Calculated properties

Within a mean-field microkinetic model on r2SCAN+rVV10//rev-vdW-DF2 (worse than guessing on published processes), rhodium thermal ALD on Rh(111), metal precursor dicarbonyl(cyclopentadienyl)rhodium(I), co-reactant H2O (doses: 10 Pa for 2 s then 100 Pa for 10 s, with 5 s purges) (remark: this model missed its lab check; the model has no sink for the precursor's carbon, so any that stays limits growth; the slab's lower magnetic state isn't used; self-limited growth, with solid C favoured; the cycles swing, perhaps falsely, and their mean is taken) is found to have a net GPC (Rh, 400 °C) of 0.18 atoms/nm².